Calculated properties

Q: What does PBEsol give for KNaGa2O4 [P1]?
A: The ΔE relative to the C2/m configuration is 1.128 meV per atom.

Q: What does PBE+D3(BJ) give for CsRbLu2Se4 [P1] (remark: doubtful: it includes the strain energy of another functional's geometry)?
A: The ΔE relative to the C2/m configuration is 0.165 meV per atom.